PBEsol gives BaMgC4 (Cmmm) a wavenumber of the lowest-lying optical phonon at the Brillouin zone centre (negative if imaginary) of -244.7 cm⁻¹, a mean clamped-ion dielectric constant of 3.657 and a long-wavelength refractive index n∞ averaged over polarisation directions of 1.912.
HSE06 predicts that Cd₄Zn₂Se₂TeS₃ (P1, #1) has a volume of 26.1 Å³/atom.